At the r²SCAN+rVV10 level, the reaction Si-O + H2 → Si-H + H-O of one molecule with one Si-O bond in amorphous Al2SiO5 (at one 1.57 Å bond picked for a low transition state, with the attacked Si bonded to 4 O, and the leaving O to 1 Si and 1 Al at an angle of 147° to the bond, with the molecule beside it, before it reacts) (remark: a learned potential made the glass) shows a Bader charge of the attacked Si of 3.24 e, a Bader charge of the leaving O of -1.62 e, a Bader charge of the molecule's attacking H of -0.05 e and a Bader charge of the transferred H of 0.04 e. At the r²SCAN level, a Ga atom (bonded to 5 O; 3.13 Å from the defect) at an O vacancy holding two H (charge +2; as one H on metal and a hydroxyl; the missing O was bonded to 3 Ga; nearest metals Ga at 1.8 Å, Ga at 1.8 Å, Ga at 2.3 Å, Ga at 2.9 Å and Ga at 3.3 Å) in Ga2O3 in the amorphous phase (remark: not checked against measurements; a learned potential made the glass; without the cell's charged background, about 0.2 eV higher per unit of positive charge; with the core hole its sign may differ) shows an initial-state Ga 1s binding-energy shift (relative to its element's mean in the defect-free film) of -0.28 eV and an initial-state Ga 1s binding-energy shift (relative to the same atom without the defect) of -0.05 eV. At the HSE06 on r²SCAN geometries level, an O atom (bonded to 2 In and 1 Zn; 3.96 Å from the defect) at an O vacancy holding one H (charge -1; as H on metal; the missing O was bonded to 2 In, 1 Ga and 1 Zn; nearest metals In at 1.7 Å, Ga at 2.0 Å, In at 2.4 Å, Zn at 2.7 Å and Zn at 3.4 Å) in amorphous InGaZnO4 of low density (4.75 g/cm³) (remark: such values missed their lab check; a learned potential made the glass; it may ionize in a larger cell; metals trap two of the electrons, and in HSE06 such forms are almost never as stable as charge +1) shows a quadrupole coupling C_Q of ¹⁷O of 5.06 MHz. At the ωB97M-V//r²SCAN+rVV10 level, the reaction O-H* + [Cu(iPr-amd)]2 → O-Cu2(iPr-amd)* + HiPr-amd (first ligand exchange; iPr-amd = N,N'-diisopropylacetamidinato) on hydroxylated α-Al2O3(0001), with 15.3 bridging OH per nm² (1.37 nm² cell) (remark: not checked against measurements) shows an adsorption energy before reaction (negative if bound) of -1.89 eV, a reaction energy (from the separated reactants to the separated products) of -0.04 eV, a reaction energy (from the separated reactants to the separated products, at the best site found) of -0.16 eV, a reaction energy (from the separated reactants to the adsorbed products, before desorption) of -0.78 eV and a desorption energy of the gaseous product of 0.74 eV. According to RPBE//rev-vdW-DF2, the reaction CoH(PF3)4* → Co(PF3)4* + H* on Si-terminated CoSi2(111) precovered with 6.1 Si per nm² (1.49 nm² cell) (remark: this method puts whole depositions too far uphill; the surface itself rearranges) has a reaction energy (each species adsorbed separately) of -0.89 eV. According to harmonic transition-state theory on r²SCAN+rVV10//rev-vdW-DF2, the reaction Ti(C2H5)CpCl2* → TiCpCl2* + C2H5* on Al-terminated γ-TiAl(110) (remark: the same calculation in rev-vdW-DF2 missed its lab check on barriers; the energy of spin polarization is rev-vdW-DF2's; the program warned about an electronic state; the slab's lower magnetic state isn't used) has a log10 of the forward rate constant in s⁻¹ (200 °C) of 5.4, a log10 of the forward rate constant in s⁻¹ (300 °C) of 6.9, a log10 of the forward rate constant in s⁻¹ (400 °C) of 8.0 and a log10 of the backward rate constant in s⁻¹ (300 °C, per site at unit coverages) of 1.6. At the DD-RSH-CAM level, Ar at an interstitial site in paratellurite (TeO2) (remark: this charge state isn't settled) shows a distance from the Ar atom to its nearest neighbour, O (charge 0) of 2.58 Å. According to r²SCAN, a Zn atom (bonded to 4 O; 3.22 Å from the defect) at an O vacancy with one H 2.2 Å away (charge -1; as H on metal; the missing O was bonded to 1 In and 3 Zn; the metals nearest to the vacant site are Zn at 1.6 Å, In at 1.9 Å, Zn at 2.1 Å, Zn at 2.2 Å and Zn at 3.2 Å) in amorphous In-Zn-O with In:Zn = 1:3 (remark: not checked against measurements; a learned potential made the glass; the structure isn't a minimum in HSE06; it may ionize in a larger cell; metals trap two of the electrons, and in HSE06 such forms are almost never as stable as charge +1; without the cell's charged background, about 0.2 eV higher per unit of positive charge; with the core hole its sign may differ) has an initial-state Zn 1s binding-energy shift (relative to its element's mean in the defect-free film) of 0.25 eV and an initial-state Zn 1s binding-energy shift (relative to the same atom without the defect) of -0.06 eV.